PBEsol run on tetragonal Al4 La1 (space group I4/mmm, no. 139), neutral B in an interstitial position (B(i)), 25-atom simulation cell finished: density of states within about 0.4 eV of the Fermi level = 0.450 states/eV per atom